Computed values

SG4 predicts that a substitutional Zr impurity at the La site in LaYZnAl [F-43m] (substitution level 1/8) has an electronic DOS in a window of about ±0.4 eV centered on the Fermi energy of 0.739 states/eV per atom.

vdW-DF predicts that the (11-20) surface of SrAu6Si [R-3m] (10.1 Å film) has an electronic DOS in a window of about ±0.2 eV centered on the Fermi energy of 0.290 states/eV per atom.

LDA predicts that Zn substituting for Cu in theta-CuGa2 [P4/mmm] (1 in 8) (remark: doubtful: it includes the strain energy of another functional's geometry) has an energy of substitution of 0.49 eV.

PBEsol predicts that the (100) surface of Sr4BiTe2Br [I4/mmm] (6.6 Å film) has an ionisation energy of 3.85 eV.

PBEsol gives AgInSe2 [P3m1] a wavenumber of the lowest-lying optical phonon at the Brillouin zone centre (negative if imaginary) of 26.21 1/cm.

PET-OMAD-S (machine-learned potential) gives Cu10Hg4AlGa [Cmmm] a Debye temperature from elastic constants of 218.4 K.

r2SCAN gives Cd substituting for Ag in phi-AgIn2 [I4/mcm] (1 in 8) an electronic DOS in a window of about ±0.4 eV centered on the Fermi energy of 0.371 states/eV per atom.

r²SCAN+SOC gives a substitutional Se impurity at the Bi site in Sc2SbBi [Pbcm] (substitution level 1/8) (remark: doubtful: it includes the strain energy of another functional's geometry) an energy of substitution of -1.81 eV.